DFT results

- 4H-SiC [P63mc], vacancy of Si next to interstitial H, in its lowest form at each charge: DFT-HSE06 (remark: the spin is unsure; not checked against measurements) trace of the relaxation volume tensor for q = -1, EF at the VBM 3.0 Å^3, trace of the relaxation volume tensor for q = -1, EF at the CBM 2.6 Å^3, gradient of formation energy against tensile biaxial strain, (001) plane, charge -1, p-type limit (EF at VBM) -13 meV/%, strain derivative of the defect formation energy under uniaxial tension along [100], charge state -1, Fermi level at the VBM -5 meV/%
- monoclinic hafnium dioxide, Ca(Hf)–C(O) complex, lowest-energy structure taken separately for each charge: DD-r2SCAN (remark: the pair may not be bound; not checked against measurements) trace of the relaxation volume tensor for q = -3, EF at the VBM 18.3 Å^3, trace of the relaxation volume tensor for q = -3, EF at the CBM 14.6 Å^3
- α-Al2O3 [R-3c], Mg on Al's site next to Si on Al's site, in its lowest form at each charge: DD-r2SCAN (remark: not checked against measurements) trace of the relaxation volume tensor for q = +1, EF at the VBM 2.7 Å^3, trace of the relaxation volume tensor for q = +1, EF at the CBM 10.7 Å^3
- MoP [P-6m2], Cl trapped at a vacancy of Mo, Cl next to 2 Mo and 6 P: DFT-r2SCAN (remark: rough, from a coarse k-mesh) V_rel 10.1 Å^3
- low quartz (silicon(IV) oxide), Mg(Si)–Hf(Si) complex, lowest-energy structure taken separately for each charge: DFT-HSE06 (remark: the pair may not be bound; not checked against measurements) trace of the relaxation volume tensor for q = -2, EF at the VBM 37.5 Å^3, trace of the relaxation volume tensor for q = -2, EF at the CBM 3.8 Å^3, gradient of formation energy against tensile biaxial strain, (001) plane, charge -2, p-type limit (EF at VBM) -168 meV/%, lowest slope of formation energy vs. tensile strain among defect orientations, uniaxial stress along [100], charge -2, Fermi level at the valence band maximum -116 meV/%, max ∂E_form/∂ε for [100] uniaxial stress, tension positive, maximum taken over orientations, charge state q = -2, εF = VBM -43 meV/%
- sinoite (disilicon dinitride oxide), P(Si)–P(Si) complex, lowest-energy structure taken separately for each charge: DFT-HSE06 (remark: not checked against measurements) V_rel (q = 0) -1.6 Å^3, dE_f/dε for biaxial strain in the (001) plane, tension positive, q = 0 -26 meV/%, slope of defect formation energy vs. axial tensile strain, uniaxial stress in the [100] direction, q = 0 50 meV/%
- zinc-blende GaAs [F-43m], Ga on As's site next to Si on As's site, in its lowest form at each charge: DFT-r2SCAN (remark: the spin is unsure) trace of the relaxation volume tensor for q = +1, EF at the VBM 4.6 Å^3, trace of the relaxation volume tensor for q = +1, EF at the CBM 22.4 Å^3, minimum dE_f/dε over defect orientations for biaxial tensile strain in the (001) plane, q = +1, EF at the VBM -42 meV/%, biaxial strain coefficient of the defect formation energy ((001) plane, tensile positive), highest value over all orientations, charge state +1, Fermi energy at the valence-band edge 13 meV/%, lowest slope of formation energy vs. tensile strain among defect orientations, uniaxial stress along [110], charge +1, Fermi level at the valence band maximum -30 meV/%, max ∂E_form/∂ε for [110] uniaxial stress, tension positive, maximum taken over orientations, charge state q = +1, εF = VBM 43 meV/%
- C [Fd-3m], B on C's site next to O on C's site, in its lowest form at each charge: DFT-HSE06 trace of the relaxation volume tensor for q = +1, EF at the VBM 2.7 Å^3, trace of the relaxation volume tensor for q = +1, EF at the CBM 3.6 Å^3, gradient of formation energy against tensile biaxial strain, (001) plane, charge +1, p-type limit (EF at VBM) -140 meV/%, lowest slope of formation energy vs. tensile strain among defect orientations, uniaxial stress along [110], charge +1, Fermi level at the valence band maximum -77 meV/%, max ∂E_form/∂ε for [110] uniaxial stress, tension positive, maximum taken over orientations, charge state q = +1, εF = VBM -62 meV/%
- cubic gallium monophosphide, Nb(Ga), lowest-energy structure taken separately for each charge: DD-r2SCAN (remark: not checked against measurements) V_rel (q = 0) 8.0 Å^3, dE_f/dε for biaxial strain in the (001) plane, tension positive, q = 0 -52 meV/%, slope of defect formation energy vs. axial tensile strain, uniaxial stress in the [110] direction, q = 0 -25 meV/%
- hexagonal lanthanum(III) oxide, Vac(O)–Y(La) complex, lowest-energy structure taken separately for each charge: DD-r2SCAN (remark: not checked against measurements) trace of the relaxation volume tensor for q = +2, EF at the VBM -3.2 Å^3, trace of the relaxation volume tensor for q = +2, EF at the CBM -2.3 Å^3, gradient of formation energy against tensile biaxial strain, (001) plane, charge +2, p-type limit (EF at VBM) 132 meV/%, strain derivative of the defect formation energy under uniaxial tension along [100], charge state +2, Fermi level at the VBM 25 meV/%
- cubic Mo3Si (trimolybdenum silicide) [Pm-3n], argon trapped by the molybdenum vacancy, Ar adjacent to 10 Mo and 4 Si: DFT-r2SCAN (remark: rough, from a coarse k-mesh) V_rel 6.6 Å^3
- hexagonal TaN (tantalum(III) nitride) [P-62m], C diffusing interstitially, kick-out ground state C_N, highest-energy saddle point of three-dimensional diffusion, 1 N nearest neighbours: DFT-r2SCAN (remark: rough, from a coarse k-mesh) V_rel 10.8 Å^3
- cubic Ni (nickel) [Fm-3m], Vac(Ni)–Pd(Ni) complex, minimum-energy geometry along the jump path: RPBE (remark: a rival form or path lies close; this method missed its lab check) V_rel 1.1 Å^3
- alpha-quartz GeO2 [P3121], interstitial B, in the lowest form on its migration path: DFT-PBEsol (remark: depends on the cell's size; a rival form or path lies close; not checked against measurements) trace of the relaxation volume tensor for q = +3, EF at the VBM -7.5 Å^3, trace of the relaxation volume tensor for q = +3, EF at the CBM 7.4 Å^3
- beta-gallia, O(i)–Zr(Ga) complex, lowest-energy structure taken separately for each charge: DFT-r2SCAN (remark: not checked against measurements) trace of the relaxation volume tensor for q = +1, EF at the VBM 15.1 Å^3, trace of the relaxation volume tensor for q = +1, EF at the CBM 22.3 Å^3, gradient of formation energy against tensile biaxial strain, (001) plane, charge +1, p-type limit (EF at VBM) -217 meV/%, strain derivative of the defect formation energy under uniaxial tension along [100], charge state +1, Fermi level at the VBM -24 meV/%
- bixbyite indium sesquioxide [Ia-3], N(O)–Mo(In) complex, lowest-energy structure taken separately for each charge: DD-r2SCAN (remark: not checked against measurements) trace of the relaxation volume tensor for q = +2, EF at the VBM -1.5 Å^3, trace of the relaxation volume tensor for q = +2, EF at the CBM 9.9 Å^3, minimum dE_f/dε over defect orientations for biaxial tensile strain in the (001) plane, q = +2, EF at the VBM -3 meV/%, biaxial strain coefficient of the defect formation energy ((001) plane, tensile positive), highest value over all orientations, charge state +2, Fermi energy at the valence-band edge 27 meV/%, lowest slope of formation energy vs. tensile strain among defect orientations, uniaxial stress along [110], charge +2, Fermi level at the valence band maximum -28 meV/%, max ∂E_form/∂ε for [110] uniaxial stress, tension positive, maximum taken over orientations, charge state q = +2, εF = VBM 26 meV/%